Calculated properties

Calculations on 2H-SiC [P63mc] (under a pressure of 12 GPa, initially wurtzite-type) with AM05 yield an enthalpy relative to the P63mc (form 1) structure of 3.98 meV/atom.